Simulation summary

low-density a-InGaZnO4 model with ρ = 5.24 g·cm⁻³, O atom (of a hydroxyl; neighbours Zn at 2.12 Å (which has 4 O), In at 2.29 Å (5 O), In at 2.60 Å (6 O); H at 0.986 Å; 0.99 Å from the defect) at interstitial H (charge +1; as a hydroxyl; nearest metals Zn at 2.6 Å, Zn at 2.6 Å, In at 2.8 Å, In at 2.9 Å and Ga at 3.2 Å) by HSE06 on r²SCAN geometries (remark: such values missed their lab check; a learned potential made the glass) → ¹⁷O quadrupolar coupling constant C_Q -5.05 MHz, quadrupolar asymmetry parameter η_Q 0.44